Calculated properties

Compound & Symmetry & Case & Method & Remark & Result \\
\hline
reaction Ni(iPr-dad)* + O* → Ni* + CH3CH(CH3)NCH(O)CHNCH(CH3)CH3* on Ni(111) & - & iPr-dad: 1,4-diisopropyl-1,4-diazabutadiene & harmonic transition-state theory on optB88-vdW//rev-vdW-DF2 & the same calculation in rev-vdW-DF2 missed its lab check on barriers; the saddle is only one stage's, and another may be higher; DFT didn't follow the whole path & log10(kf/s⁻¹) at 200 °C, per site at unit coverages -5.8; log10(kf/s⁻¹) at 300 °C, per site at unit coverages -2.4; log10(kf/s⁻¹) at 400 °C, per site at unit coverages -0.1; lg(k_rev/s⁻¹) at 300 °C, site-normalised, unit coverages 10.2 \\
HfO2/SiO2 on Si(110) & - & Si atom (bonded to 3 O at 1.63 to 1.73 Å; 1.4 Å from the defect's centre; 0.9 Å into the amorphous SiO2 from the SiO2/HfO2 interface nearest the channel's upper face) at an O vacancy (charge 0; 1.0 Å into the amorphous SiO2 from the SiO2/HfO2 interface nearest the channel's upper face) in a stack & HSE06 ΔSCF & atoms' shifts narrowly missed their lab check; one small model of the interface; the frozen core made Si's shifts 12% too large in test molecules; includes this model's interface dipole & Si 2p core-level shift relative to the mean binding energy inside defect-free Si 2.38 eV \\
zirconium silicate (ZrSiO4) & I4_1/amd, no. 141 & vacancy–aluminum defect pair (Vac_O–Al_Si), charge 0, spin 1/2, about Cs symmetry, nucleus: Zr with 7 O at 2.09 to 2.23 Å, 3.07 Å from the atom with the most spin & PBEsol on HSE06 geometries & the isotropic part is numerically unsure by about 3 MHz; the isotropic part lacks core polarization & isotropic component of the ⁹¹Zr hyperfine tensor -4.48 MHz \\
bare GaAs(110) slab & - & etch step *AsH + HF(g) → F (on 1 Ga) + *AsH-H (HF splitting its H-F bond; once the site has reacted with 1 HF), 1.35 nm² slab model & transition-state theory on r2SCAN+rVV10 & not checked against measurements & decadic logarithm of the barrier-crossing frequency per vacant site in s⁻¹ from the gas at 1 Torr and 250 °C 0.5; decadic logarithm of the barrier-crossing frequency per vacant site in s⁻¹ from the gas at 1 Torr and 600 °C 1.6; log10 of the forward rate constant (s⁻¹) at 25 °C, starting from the adsorbed reactant -7.6; log10 of the forward rate constant (s⁻¹) at 250 °C, starting from the adsorbed reactant 1.4; log10 of the forward rate constant (s⁻¹) at 600 °C, starting from the adsorbed reactant 6.3 \\
iron (Fe) & Im-3m, no. 229 & boron diffusing interstitially, ferromagnetic phase & RPBE + harmonic transition-state theory & this method missed its lab check on diffusivities; most of the impurity would be trapped at vacancies, so a measured diffusivity would be lower & log10 of the diffusion coefficient in m²/s at 100 °C -15.7; log10 of the diffusion coefficient in m²/s at 400 °C -11.7; log10 of the diffusion coefficient in m²/s at 800 °C -9.8; diffusion activation energy Q (from the slope of the Arrhenius plot at 400 °C) 0.67 eV; log₁₀[D₀/(m² s⁻¹)] at 400 °C -6.7 \\
(101)-oriented α-cristobalite SiO2 with a single-silanol surface concentration of 4.9 × 10¹⁴ cm⁻² & - & surface O atom (bonded to Si, and to Ga of the adsorbate; 0.3 Å below the adsorbate-free surface's top heavy atom) beside the adsorbed product of the step O-GaEt2* + O3 → O-GaEt(OOOEt)* (earlier: GaEt3 binds at O-H and loses Et as C2H6), adsorption density 0.61 nm⁻² & PBEsol ΔSCF on r2SCAN+rVV10 geometries & its lab check passed, but had no case like this; the product may have lower forms & O 1s binding energy (referenced to the vacuum level of the adsorbate-free surface, calibrated to one measured line) 536.57 eV; oxygen 1s core-electron binding energy shift (ΔCEBE) from the same level in the substrate -1.37 eV \\
calcium and niobium co-doped GaN, hexagonal BN-like polymorph with planarity enforced, 25% and 12.5% of cation sites respectively & - & cell and ions relaxed to zero stress, single Ga30Ca12Nb6N48 SQS cell & PBEsol & not checked against measurements & a 3.547 Å; c lattice parameter 4.594 Å \\
otherwise H-covered Ge(001)-2×1 & - & reaction AsH2C(CH3)3(g) → AsHC(CH3)3* + H* (dissociative adsorption; AsHC(CH3)3 goes to the Ge atom and H to the Sn atom) at the two atoms of one dimer (bare Ge and bare Sn), 2.56 nm² cell & r2SCAN+rVV10 & - & r(As-Ge), bond formed, in the product geometry 2.44 Å; r(H-Sn), bond formed, in the product geometry 1.72 Å \\
Cr(001)/P4mm-PbTiO3(001)/Cr(001) junction in short circuit & - & 16 cation planes thick, ending in TiO2 below and PbO above, bcc Cr strained to fit the film, abrupt single-domain model, polarized toward the top interface & PBEsol on r2SCAN+rVV10 geometries & not checked against measurements; carriers spilled into the film in r2SCAN+rVV10, so barriers and fields reflect a pinned band edge, not the interface & out-of-plane electric field E_film (negative if opposed to the polarization P) -1.2 MV/cm \\
single Al adatom on hydroxylated monoclinic HfO2(-111), with 2.3 terminal OH and 2.3 bridging OH per nm² & - & unreacted on the surface & r2SCAN+rVV10 & this method missed its lab check & single-atom adsorption strength relative to the gas-phase atom (higher = more strongly bound) 2.44 eV \\
initially bare tetragonal SrTiO3(001), SrO-ended, after replacing 2.5 O per nm² by 2 Cl each & - & removal of one surface atom as SrCl2(g), 1.21 nm² cell & r2SCAN+rVV10 & not checked against measurements; a rebuilt layer, which a real surface needn't reach; an upper bound & lowest removal energy found among the sites, with any ligands supplied by the surface 3.80 eV \\
tantalum hemicarbide (Ta2C) & P-3m1, no. 164 & iridium diffusing by the vacancy mechanism, Ta sublattice, paired with V_Ta, rich limits at the elemental references or the onset of spontaneous vacancy formation, other compounds not considered & RPBE on r2SCAN geometries & the same calculation in r2SCAN missed its lab check; diffusion in real samples may be far faster & Ta-rich activation energy for diffusion via equilibrium vacancies 7.16 eV; C-rich activation energy for diffusion via equilibrium vacancies 6.17 eV \\
tantalum carbide (TaC) & Fm-3m, no. 225 & bismuth diffusing by the vacancy mechanism, Ta sublattice, paired with V_Ta, rich limits at the elemental references or the onset of spontaneous vacancy formation, other compounds not considered & PBEsol on r2SCAN geometries & the same calculation in r2SCAN missed its lab check; a saddle isn't fully relaxed; diffusion in real samples may be far faster & Ta-rich activation energy for diffusion via equilibrium vacancies 8.30 eV; C-rich activation energy for diffusion via equilibrium vacancies 7.87 eV \\
zinc-blende indium phosphide & F-43m, no. 216 & strontium-for-indium substitution, q = -1, defect density 1×10²⁰ cm⁻³, without phonon-carrier scattering & r2SCAN + T-matrix and Boltzmann transport & this method missed its lab check on dopants that give free carriers; the defect's scattering is probably a little low & lattice thermal conductivity at 300 K with defect scattering from force-constant changes only 20.7 W m-1 K-1 \\
amorphous GaZnO_x (Ga/Zn = 1/5) & - & Zn atom (bonded to 4 O and 1 H; to 4 O without the defect; 2.23 Å from the defect) at an O vacancy holding one H (charge -1; as H on metal; the missing O was bonded to 2 Ga and 1 Zn; nearest metals Ga at 1.4 Å, Ga at 1.6 Å, Zn at 1.7 Å, Zn at 3.2 Å and Zn at 3.3 Å) & HSE06 on r2SCAN geometries & such values missed their lab check; a learned potential made the glass; it may ionize in a larger cell; metals trap two of the electrons, and in HSE06 such forms are almost never as stable as charge +1 & ⁶⁷Zn quadrupolar coupling constant C_Q 18.4 MHz \\
loss of the acetylacetonate ligand from Ir(acac)(CO)2* to give Ir(CO)2* + acac* on Ir(211) bearing 7.7 preadsorbed O per nm² & - & 1.82 nm² cell, acac: acetylacetonate & harmonic transition-state theory on r2SCAN+rVV10//rev-vdW-DF2 & the same calculation in rev-vdW-DF2 missed its lab check on clean surfaces' barriers; an adsorbed state may be short-lived; it may split as it lands; may be too fast, as any rise to the separated fragments isn't counted & log₁₀ of the forward rate constant kf (s⁻¹) at 200 °C 4.7; log₁₀ of the forward rate constant kf (s⁻¹) at 300 °C 6.3; log₁₀ of the forward rate constant kf (s⁻¹) at 400 °C 7.4 \\
reaction AlH2(dmap)* → AlH(dmap)* + H* on Al/Cu-terminated η2-CuAl(001) (axes b < c < a) & - & dmap: 1-dimethylamino-2-propoxide & rev-vdW-DF2 & this method puts whole depositions too far uphill & reaction energy for separately adsorbed reactants and products 0.26 eV \\
H* on Br-precovered, Si-terminated tetragonal MoSi2(112) (6.5 Br/nm²) & - & lateral cell area: 1.24 nm² & rev-vdW-DF2 & the surface itself rearranges; the layer has a lower arrangement that the search missed & nearest surface Mo distance from adsorbate H 1.75 Å \\
trigonal lithium niobate & - & manganese-for-niobium substitution, under the most favourable growth conditions for the dopant, Δμ_Mn = -4.14 eV and Δμ_Nb = -7.55 eV relative to the elemental phases & r2SCAN with HSE06 band edges & not checked against measurements & defect formation energy at mid-gap 1.35 eV \\
rutile (titanium dioxide) & - & rhenium-for-titanium substitution & G₀W₀@r2SCAN + r2SCAN relaxation energies & spin-orbit coupling matters here, and is left out; less sure for a partly filled d or f shell; the host's gap is unsure; not converged with the cell's size; not checked against measurements & (+3/+2) level relative to the valence band maximum 1.67 eV \\
fluorinated monoclinic ZrO2(-111), with 18.0 F per nm² & - & recoil ejection of F from the surface, kick along the outward normal to the F atom, which has 2 F-Zr bonds to the surface and lies 0.86 Å below the highest atom, 1.33 nm² cell at 0 K & r2SCAN molecular dynamics & not checked against measurements; from the kinematics of one elastic head-on hit from behind, so not a sputtering threshold & minimum He ion energy needed to transfer the threshold recoil energy 13.4 eV; minimum Ne ion energy needed to transfer the threshold recoil energy 7.73 eV; minimum Ar ion energy needed to transfer the threshold recoil energy 8.84 eV; minimum Kr ion energy needed to transfer the threshold recoil energy 12.8 eV; minimum Xe ion energy needed to transfer the threshold recoil energy 17.5 eV; lowest primary electron energy able to impart the threshold recoil 63.0 keV \\
polar Pca2₁ ZrO2 containing Ho on 6.25% of cation sites together with compensating O-site vacancies on 1.56% of O sites & - & zero stress, single Zr30Ho2O63 SQS, lowest-energy unconstrained switching path found, 32 f.u. reversed & r2SCAN+rVV10 & 4f levels left out & V‡ per cation site 34.22 Å³; calculated bandgap energy (at the transition state) 4.13 eV \\
TiSi2 & Cmcm & Pd migration by the vacancy mechanism, on Si's site, paired with a vacancy of Si, axes a < c < b & RPBE on r2SCAN geometries & not checked against measurements; activation energies built on it missed their lab check & migration barrier within the (010) plane 1.07 eV; Em (3D), upper bound 2.31 eV; highest transition-state energy among the impurity hops, referenced to the ground-state impurity–vacancy complex 1.07 eV \\
Si–Si bond breaking by F⁻ attack on SiH2(SiH3)-SiH3 in water (cluster model for Si) & - & no further explicit waters, etchant at 1 mol/L, associative path & LC-ωPBE-D3(BJ)/SMD//B3LYP-D4 & this method missed its lab check; rough, as its top isn't a saddle; with so few waters the barrier may be far off & Gibbs energy of activation at 25 °C taken as the largest increase from the reactants or any preceding minimum 66.2 kJ/mol; log10 k (Eyring, per bond, k in s⁻¹, 25 °C, 1 M etchant) 1.2 \\